formula; symmetry; case; functional; result
NaCuMnSe2; Cm; +1.6% biaxial strain in the (001) plane; PBEsol+DMFT; "maximum dynamically screened moment of a d shell in the paramagnetic state 4.760 Bohr magnetons; largest instantaneous d-shell moment m_inst 4.786 Bohr magnetons"
TaTiPt10; C2/m, no. 12; -; PBEsol+DMFT; "maximum dynamically screened moment of a d shell in the paramagnetic state 0.061 Bohr magnetons; largest instantaneous d-shell moment m_inst 1.543 Bohr magnetons; quasiparticle mass renormalization 1.010"
PrCoSi; P4/nmm, no. 129; -; PBEsol+DMFT; "maximum dynamically screened moment of a d shell in the paramagnetic state 0.281 Bohr magnetons; largest instantaneous d-shell moment m_inst 1.407 Bohr magnetons; quasiparticle mass renormalization 1.410"
Zr3Ti3GaBi2; P-62m, no. 189; -; PBEsol+DMFT; "maximum dynamically screened moment of a d shell in the paramagnetic state 0.109 Bohr magnetons; largest instantaneous d-shell moment m_inst 1.649 Bohr magnetons; quasiparticle mass renormalization 1.092"
Fe5Pt4Ni; P4/mmm, no. 123; -; PBEsol+DMFT; "maximum dynamically screened moment of a d shell in the paramagnetic state 2.638 Bohr magnetons; largest instantaneous d-shell moment m_inst 2.850 Bohr magnetons"
LaLuRu2O6; R3; -; PBEsol+DMFT; "maximum dynamically screened moment of a d shell in the paramagnetic state 0.796 Bohr magnetons; largest instantaneous d-shell moment m_inst 1.447 Bohr magnetons; quasiparticle mass renormalization 2.472"
MnTiCl6; R-3, no. 148; -; PBEsol+DMFT; "maximum dynamically screened moment of a d shell in the paramagnetic state 4.833 Bohr magnetons; largest instantaneous d-shell moment m_inst 4.850 Bohr magnetons"
beta-manganese pyrovanadate; C2/m, no. 12; -0.8% (001) biaxial strain; PBEsol+DMFT; "maximum dynamically screened moment of a d shell in the paramagnetic state 4.811 Bohr magnetons; largest instantaneous d-shell moment m_inst 4.831 Bohr magnetons"
orthorhombic dimolybdenum carbide; -; +0.5% (100) biaxial strain; PBEsol+DMFT; "maximum dynamically screened moment of a d shell in the paramagnetic state 0.000 Bohr magnetons; largest instantaneous d-shell moment m_inst 1.747 Bohr magnetons; quasiparticle mass renormalization 1.107"
Hf5RhIr4; P4/mmm; -; PBEsol+DMFT; "maximum dynamically screened moment of a d shell in the paramagnetic state 0.079 Bohr magnetons; largest instantaneous d-shell moment m_inst 1.226 Bohr magnetons; quasiparticle mass renormalization 1.013"
Co3CuAl2; P3m1; at 1.5 GPa; PBEsol+DMFT; "maximum dynamically screened moment of a d shell in the paramagnetic state 0.547 Bohr magnetons; largest instantaneous d-shell moment m_inst 1.511 Bohr magnetons; quasiparticle mass renormalization 1.819"
nickel metavanadate; Cmmm, no. 65; -; PBEsol+DMFT; "maximum dynamically screened moment of a d shell in the paramagnetic state 1.695 Bohr magnetons; largest instantaneous d-shell moment m_inst 1.792 Bohr magnetons"
CuAl2-type iron digermanide; -; -1.5% axial strain in the [001] direction; PBEsol+DMFT; "maximum dynamically screened moment of a d shell in the paramagnetic state 0.934 Bohr magnetons; largest instantaneous d-shell moment m_inst 1.893 Bohr magnetons; quasiparticle mass renormalization 2.665"
LiHfCoGe; F-43m, no. 216; -; PBEsol+DMFT; "maximum dynamically screened moment of a d shell in the paramagnetic state 0.030 Bohr magnetons; largest instantaneous d-shell moment m_inst 1.370 Bohr magnetons"
Mn2CoSi; I4/mmm; -; PBEsol+DMFT; "maximum dynamically screened moment of a d shell in the paramagnetic state 2.697 Bohr magnetons; largest instantaneous d-shell moment m_inst 3.048 Bohr magnetons"
Fe5Pt4Pd; Pmmm, no. 47; under 12 GPa; PBEsol+DMFT; "maximum dynamically screened moment of a d shell in the paramagnetic state 2.484 Bohr magnetons; largest instantaneous d-shell moment m_inst 2.744 Bohr magnetons"
Ba2Pd3O5; Cmmm, no. 65; under 5 GPa; PBEsol+DMFT; "maximum dynamically screened moment of a d shell in the paramagnetic state 0.023 Bohr magnetons; largest instantaneous d-shell moment m_inst 0.801 Bohr magnetons"
Sc3Fe2RuSi3; Amm2; -3.6% biaxial strain in the (001) plane, other dimensions held; PBEsol+DMFT; "maximum dynamically screened moment of a d shell in the paramagnetic state 0.276 Bohr magnetons; largest instantaneous d-shell moment m_inst 1.691 Bohr magnetons; quasiparticle mass renormalization 1.380"
nickel(III) sulfide; R-3m, no. 166; under 4.5 GPa; PBEsol+DMFT; "maximum dynamically screened moment of a d shell in the paramagnetic state 0.054 Bohr magnetons; largest instantaneous d-shell moment m_inst 1.039 Bohr magnetons; quasiparticle mass renormalization 1.147"
CuPbMg2O4; Pmm2, no. 25; -; PBEsol+DMFT; "maximum dynamically screened moment of a d shell in the paramagnetic state 0.834 Bohr magnetons; largest instantaneous d-shell moment m_inst 0.935 Bohr magnetons"
ZrCrSb; Pnma, no. 62; -; PBEsol+DMFT; "maximum dynamically screened moment of a d shell in the paramagnetic state 2.923 Bohr magnetons; largest instantaneous d-shell moment m_inst 3.350 Bohr magnetons"
YCu2O4; I41/a, no. 88; +3% biaxial strain in (001), no Poisson relaxation; PBEsol+DMFT; "maximum dynamically screened moment of a d shell in the paramagnetic state 0.322 Bohr magnetons; largest instantaneous d-shell moment m_inst 0.865 Bohr magnetons; quasiparticle mass renormalization 2.121"
L12 Ni3Fe; -; +4.5% (111) biaxial strain; PBEsol+DMFT; "maximum dynamically screened moment of a d shell in the paramagnetic state 2.655 Bohr magnetons; largest instantaneous d-shell moment m_inst 2.835 Bohr magnetons"
Ir2CoPdSi2; P3m1, no. 156; -; PBEsol+DMFT; "maximum dynamically screened moment of a d shell in the paramagnetic state 1.086 Bohr magnetons; largest instantaneous d-shell moment m_inst 1.635 Bohr magnetons; quasiparticle mass renormalization 1.933"
FePd2Se2; Ibam; -; PBEsol+DMFT; "maximum dynamically screened moment of a d shell in the paramagnetic state 0.598 Bohr magnetons; largest instantaneous d-shell moment m_inst 1.890 Bohr magnetons; quasiparticle mass renormalization 1.642"
TiRuAl2; F-43m, no. 216; +0.75% (111) biaxial strain; PBEsol+DMFT; "maximum dynamically screened moment of a d shell in the paramagnetic state 0.051 Bohr magnetons; largest instantaneous d-shell moment m_inst 1.614 Bohr magnetons"
NaNbO2; P-6m2; -; PBEsol+DMFT; "maximum dynamically screened moment of a d shell in the paramagnetic state 0.047 Bohr magnetons; largest instantaneous d-shell moment m_inst 1.508 Bohr magnetons"
IrRh2Fe3Pt2; Fmmm, no. 69; -; PBEsol+DMFT; "maximum dynamically screened moment of a d shell in the paramagnetic state 2.582 Bohr magnetons; largest instantaneous d-shell moment m_inst 2.808 Bohr magnetons"
LiZrCoSi; F-43m, no. 216; cell parameters taken from LiZrIrSi; PBEsol+DMFT; "maximum dynamically screened moment of a d shell in the paramagnetic state 0.039 Bohr magnetons; largest instantaneous d-shell moment m_inst 1.411 Bohr magnetons"
BaYFe4P4; P4/mmm, no. 123; under 3 GPa; PBEsol+DMFT; "maximum dynamically screened moment of a d shell in the paramagnetic state 0.214 Bohr magnetons; largest instantaneous d-shell moment m_inst 1.676 Bohr magnetons; quasiparticle mass renormalization 1.272"
CrWN2; Cm, no. 8; -2.25% biaxial strain in (001), no Poisson relaxation; PBEsol+DMFT; "maximum dynamically screened moment of a d shell in the paramagnetic state 1.701 Bohr magnetons; largest instantaneous d-shell moment m_inst 2.401 Bohr magnetons; quasiparticle mass renormalization 3.594"
Sr2VGeO6; Fm-3m; -; PBEsol+DMFT; "maximum dynamically screened moment of a d shell in the paramagnetic state 0.982 Bohr magnetons; largest instantaneous d-shell moment m_inst 1.536 Bohr magnetons"